First-principles data

carbon substituting for oxygen near the interface of amorphous HfO2 on amorphous InGa3Zn2O8, 6.8 Å into the a-InGa3Zn2O8 from interface 2 by DFT-r2SCAN (remark: one site in one model; one charge is only metastable; the glass itself may hold the carrier; the same calculation in HSE06 missed its lab check) => Et − Ev (0/-1), a-InGa3Zn2O8 1.98 eV